Calculated properties

(110) surface of molybdenum with a 2×1 superstructure of oxygen in threefold hollows at half-monolayer coverage, intact adsorbed CO2, coverage 0.89 per nm²
functional: r2SCAN on r2SCAN+rVV10 geometries
work function with the adsorbate: 5.57 eV

adsorbate-free Rh (111) facet, intact adsorbed BH3, coverage 1.01 per nm²
functional: r2SCAN on r2SCAN+rVV10 geometries
work function with the adsorbate: 4.97 eV

adsorbate-free Ru (0001) facet, intact adsorbed MeSO3H, coverage 0.99 per nm²
functional: r2SCAN on r2SCAN+rVV10 geometries
remark: at best metastable, as a reacted form is lower
work function with the adsorbate: 3.48 eV

bare Ir(111), intact adsorbed CoCp(CO)2, coverage 0.98 per nm²
functional: r2SCAN on r2SCAN+rVV10 geometries
remark: partly dissociated, with a bond stretched by over 18%; at best metastable, as a reacted form is lower
work function with the adsorbate: 4.61 eV